{"compound": "monoclinic Cd2 Pb1 Se4 Zn1", "space_group": "#8", "method": "DFT (LDA)", "remark": "doubtful: it includes the strain energy of another functional's geometry", "energy relative to the Pm order with 62% unlike pairs [meV/atom]": -4.052}
{"compound": "triclinic S1 Se2 Te1 Zn4", "space_group": "#1", "method": "DFT-HSE06", "remark": "doubtful: it includes the strain energy of another functional's geometry", "energy relative to the Pm order with 62% unlike pairs [meV/atom]": -3.890}
{"compound": "SnGe3STeSe2", "space_group": "Amm2", "method": "DFT-r2SCAN", "remark": "doubtful: it includes the strain energy of another functional's geometry", "energy relative to the Pm order with 62% unlike pairs [meV/atom]": 14.95}